Calculated properties

r2SCAN meta-GGA run on Cr₂Ru₃Rh₄ (P-1, #2) finished: first-neighbor distance r(Cr–Ru) = 2.59 Å, first-neighbor distance r(Cr–Rh) = 2.60 Å, Ru–Ru nearest-neighbor distance = 2.61 Å, first-neighbor distance r(Ru–Rh) = 2.63 Å
r2SCAN meta-GGA run on Ca3Mg3In2Ga (P-62m) finished: indium 5s occupation number per atom = 1.6, centre of gravity of the occupied In 5s states with respect to the Fermi energy = -5.36 eV, indium 5p occupation number per atom = 3.4, centre of gravity of the occupied In 5p states with respect to the Fermi energy = -1.31 eV, gallium 4s occupation number per atom = 1.6, centre of gravity of the occupied Ga 4s states with respect to the Fermi energy = -6.06 eV